Calculated properties

Off-center H on Si's site in rhodium silicide (#62) was studied in LAK + defect scattering theory (remark: not checked against measurements; only the initial slope, as a whole at.% may add far less; may not be converged with the cell's size), where its Δρ0,avg/c in the dilute limit equals 210 μΩ cm per at.%.